Computed values

When interstitial Zn in BN (F-43m) (neutral) is calculated with DFT (r2SCAN), the minimum principal value of the onsite force-constant tensor Φ_ii of the zinc atom is 25.5 eV/Å², the intermediate principal value of the onsite force-constant tensor Φ_ii of the zinc atom is 31.7 eV/Å² and the on-site force constant of Zn along the stiffest direction is 34.5 eV/Å².